Compound & Symmetry & Case & Method & Remark & Result \\
\hline
initially bare cubic TaN(100), then modified (added O: 1.3 per nm²) & - & recoil ejection of O from the surface, 0.77 nm² slab at 0 K, outermost O launched along the outward normal, 1 bond to substrate Ta & r2SCAN molecular dynamics & not checked against measurements & recoil energy threshold 9.01 eV; ratio of the recoil energy threshold to the removal energy with atoms held fixed 1.02 \\
wurtzite gallium mononitride & P6$_{3}$mc, no. 186 & B on the Ga site complexed with Sc on the Ga site, charge +1, Cs symmetry, local vibrational mode: the 8th highest of 8, in a phonon gap & r2SCAN meta-GGA & - & fractional contribution to the mode's kinetic energy from the larger contributor of 2 nitrogen atoms 1.53 Å from the defect's boron 0.25; fraction of the mode's kinetic energy on an N atom 1.53 Å from the defect's B (smaller fraction of 2 such atoms) 0.25; proportion of the vibrational mode's kinetic energy localised on the boron of the defect 0.19; squared amplitude of the normalised mass-weighted eigenvector on one N atom at a distance of 1.49 Å from the defect B 0.12 \\
wurtzite AlN & P63mc & Re on Al's site, charge +2, spin 1, about C3v symmetry, nucleus: N with 4 Al at 1.89 to 1.99 Å, 2.84 Å from the atom with the most spin & r2SCAN on HSE06 geometries & in a test radical the isotropic part was over 25% off the all-electron value & ¹⁴N isotropic hyperfine coupling constant -0.52 MHz; ¹⁴N anisotropic hyperfine constant b (A∥ = a + 2b) 0.08 MHz \\
a single W adatom on Mo(110) with Ir in a quarter of its top layer & - & - & r2SCAN+rVV10 & this method missed its lab check on metal adatoms; the added element's arrangement is assumed & ΔE$_{ads}$ from the free atom (negative = exothermic) -6.861 eV \\